Simulation summary

- cubic TiRuRhAl (space group No. 216), +2.4% (110) biaxial strain, out-of-plane dimension fixed: DFT-r2SCAN mean distance to the nearest neighbour 2.640 Å, shortest distance from Ti to its first shell of neighbours 2.639 Å, longest distance from Ti to its first shell of neighbours 2.686 Å